First-principles data

According to r2SCAN, triclinic ordered Cu2HgSiTe3.5S0.5 (P1, triclinic) has an electron effective mass of 0.10 m_e. At the r²SCAN+rVV10 level, a two-dimensional (2D) nanosheet of monoclinic PbGe2Br6 (C2/m, monoclinic) (2-layer slab) shows an electron effective mass of 0.31 m_e. According to rev-vdW-DF2, monoclinic ZrSe2Cl2 (C2/m, monoclinic) has an electron effective mass of 0.40 m_e. According to HSE06, Rb2MnHgCl6 (R-3) (remark: not the ground state) has an electron effective mass of 0.33 m_e. According to r²SCAN+D3(BJ), a two-dimensional (2D) nanosheet of monoclinic ordered Hf0.25Zr0.5Ti0.25S2 (Pm, monoclinic) (1 layer thick) has an electron effective mass of 0.62 m_e. According to r²SCAN+SOC, Au3Al3Se5S (Cm) (remark: doubtful) has an electron effective mass of 0.31 m_e. According to rSCAN, orthorhombic perovskite TiMgO3 has an electron effective mass of 0.97 m_e. At the PBEsol level, Sn2TeSeO10 (C2) shows an electron effective mass of 0.45 m_e. According to PBEsol, a two-dimensional (2D) nanosheet of monoclinic ordered SnS0.25Se1.75 (Cm, monoclinic) (2-layer slab) (remark: doubtful) has an electron effective mass of 0.31 m_e. According to PBEsol, TiSi3C4 (Cm) (remark: doubtful) has an electron effective mass of 0.49 m_e. According to mBEEF, tetragonal Pb3SnCs4Br12 (I4/m, tetragonal) has an electron effective mass of 0.24 m_e. At the rev-vdW-DF2 level, a two-dimensional (2D) nanosheet of monoclinic ordered Sn0.5Ge0.5SSe (P2_1/m, monoclinic) (4-layer slab) (remark: doubtful) shows an electron effective mass of 0.29 m_e. According to optB88-vdW, W3Mo2S7Se3 (Cm) has an electron effective mass of 0.69 m_e. At the r²SCAN+rVV10 level, KPb2C2O6F (P63/mmc) shows an electron effective mass of 0.56 m_e. At the r2SCAN level, monoclinic Ga2Ag2S3O (C2, monoclinic) shows an electron effective mass of 0.18 m_e. At the r2SCAN level, Mg3CdHgSeTe4 (Cm) shows an electron effective mass of 0.18 m_e. According to r2SCAN, orthorhombic Bi2Co2TaSc (Pmn2_1, orthorhombic) (remark: doubtful) has an electron effective mass of 1.40 m_e. According to LDA, rhombohedral ZnTe (R-3m, rhombohedral) has an electron effective mass of 0.14 m_e. When ZnTe (phase not stated) is measured, the electron mass is 0.122 m_e (3.5 K, cyclotron resonance). At the HSE06 level, rhombohedral Li4NaNBr2 (R-3m, rhombohedral) shows an electron effective mass of 0.34 m_e. At the GLLB-SC level, BiSbSSe2 (Cm) shows an electron effective mass of 0.21 m_e. At the rVV10 level, rhombohedral CdAt2 (R-3m, rhombohedral) shows an electron effective mass of 0.10 m_e. According to r²SCAN+D3(BJ), orthorhombic AlInS3 (Cmc2_1, orthorhombic) has an electron effective mass of 0.37 m_e. At the HSE06 level, ScInS2 (P63/mmc) shows an electron effective mass of 0.40 m_e. At the rVV10 level, a two-dimensional (2D) nanosheet of trigonal CdI2 (P-3m1, trigonal) (3-layer slab) shows an electron effective mass of 0.44 m_e.